Calculated properties

4H-SiC in P63mc, C on Si's site next to a vacancy of Si, on the hexagonal site of Si and the quasi-cubic site of Si, net spin 2 μB at charge -2 and 1 μB at charge -3; r²SCAN (remark: the spin is unsure); total mass-weighted distortion ΔQ (-2/-3) 0.61 amu^½ Å; peak atomic displacement for the -2/-3 charge-state pair 0.06 Å
amorphous In-Ga-Zn oxide (In:Ga:Zn = 2:1:3), O atom (neighbours Ga at 1.82 Å (which has 4 O), Zn at 1.99 Å (4 O), Zn at 2.04 Å (5 O), Zn at 2.23 Å (5 O)), defect-free, quenched sample 5, 1 eV broadening, energy scale calibrated to ZnO's measured peak; r2SCAN with a full core hole (remark: not checked against measurements; a learned potential made the glass); O K-edge σ_abs at peak 1 of 3 1.42 Mb; oxygen K-edge photoabsorption cross section at peak 2 of 3 0.88 Mb; O K-edge XAS peak height (absolute cross section, 3rd of 3 peaks) 0.42 Mb
hafnium zirconate (HfZrO₄) in Pc, vacancy-Ta pair (V_O–Ta_Hf), spin-1/2 center of approximate C1 symmetry in the -2 charge state, on the O site bonded to 1 Hf and 2 Zr (mean bond length 2.11 Å), polar o-phase, Hf and Zr ordered on alternate (001) planes; PBEsol on HSE06 geometries; net unpaired spin on all hafnium atoms combined 0.01 electrons; net unpaired spin on all oxygen atoms combined 0.23 electrons; net unpaired spin on all tantalum atoms combined 0.51 electrons; net unpaired spin on all zirconium atoms combined 0.25 electrons
(0001)-oriented β-Si₃N₄ with 6.0 NH₂ and 6.0 NH surface species per nm², band of the N-H stretch of weakly hydrogen-bonded NH bonded to two Si (one mode per cell) at the reacting site after the step N-HfCl3* + N2H4 → N-HfCl2(NHNH2)* + HCl (earlier: HfCl4 binds at N-H and loses Cl as HCl), simulation cell of 1.5 nm²; r2SCAN+rVV10 (remark: such values missed their lab check in r2SCAN+rVV10; the product may have lower forms); harmonic frequency 3430 cm⁻¹; ν̃_harm with H replaced by ²H 2506 cm⁻¹
beta-Ga2O3 in C2/m, Si on Ga's site next to interstitial O, charge +1, at a 4-fold site of Ga and a 3-fold site of O, Cs symmetry, atom: the defect's O, with 1 O and 1 Si as neighbours; r²SCAN; O-O-Si angle 97 °
Ga_i in amorphous Ta₇₅Si₂₅, starting positions at the largest voids, after relaxation, mean over sites; r²SCAN (remark: this method missed its lab check; a learned potential made the glass; some hops don't start from their lowest state; some hops end in hardly any well; single hops understate the barrier to diffusion); smallest single-jump activation barrier 0.80 eV; dissolution energy at the saddle point of the lowest-barrier hop, relative to bulk Ga 1.69 eV
amorphous In-Zn oxide (In:Zn = 1:2), In atom (bonded to 6 O; 3.45 Å from the defect) at interstitial H (charge -1; as H on metal; nearest metals In at 1.9 Å, In at 2.0 Å, Zn at 2.8 Å, In at 2.9 Å and Zn at 3.1 Å); HSE06 on r2SCAN geometries (remark: such values missed their lab check, which had only other elements; a learned potential made the glass; usually not the lowest form at this charge); ¹¹⁵In quadrupolar coupling constant C_Q -154 MHz
H₂O* on PF₃-precovered Rh(111), 3.0 PF₃ nm⁻², A = 1.01 nm²; rev-vdW-DF2; q_ads (Bader) 0.09 e; ΔΦ_ads -0.34 eV; ω_max of the adsorbate (harmonic) 3648 cm⁻¹
hafnium monocarbide (HfC) in Fm3̄m, diffusion of interstitial Ag; PBEsol on r2SCAN geometries (remark: not checked against measurements); migration barrier in all three dimensions 2.84 eV; highest saddle-point energy along the Ag diffusion path relative to bulk Ag 10.92 eV; true interstitial energy above the ground-state configuration on a host lattice site 1.82 eV; activation energy for migration as a true interstitial, with no stop on a host atom's site 1.02 eV
free-standing ZrO₂ slab (parent phase: polar orthorhombic Pca21, orientation: (001), cation layers: 6), c-axis polarization, (1×2) surface cell, passivated with 2 OH⁻ at the positive polar face and 2 H⁺ at the negative polar face, 1 Y on Zr sites plus 1 H interstitials in a 53 Å² cell, dopants in the top cation layer at the positive polar face; r2SCAN+rVV10 (remark: not checked against measurements; includes a lasting rearrangement of the host); site-averaged yttrium effective coordination number 4.8; average nearest-neighbor bond length of Y 2.234 Å; average net Bader charge per Y atom 2.25 e; shortest Y–H distance 4.78 Å; mean change of the bond vectors well away from the dopants 0.01 Å
gaseous CHF2OCH3, name: difluoromethyl methyl ether; G0W0@ωB97X-D3(BJ)//ωB97X-D3(BJ); binding energy of occupied level 7 counted down from the HOMO, degenerate levels counted once 16.3 eV; binding energy of occupied level 8 counted down from the HOMO, degenerate levels counted once 16.7 eV; binding energy of occupied level 9 counted down from the HOMO, degenerate levels counted once 19.0 eV; binding energy of occupied level 10 counted down from the HOMO, degenerate levels counted once 19.3 eV; binding energy of occupied level 11 counted down from the HOMO, degenerate levels counted once 19.7 eV
bare AlN (101̄0) substrate, Cl atom (bonded to Ta) of intact adsorbed TaCl5, adsorbate coverage of 1.08 per nm²; PBEsol ΔSCF on r2SCAN+rVV10 geometries (remark: not checked against measurements; partly dissociated, with a bond stretched by over 18%; at best metastable, as a reacted form is lower); Cl 2p3/2 core-electron binding-energy shift relative to molecular TaCl₅ in the gas phase, Cl bound to Ta, mean over 5 atoms -2.66 eV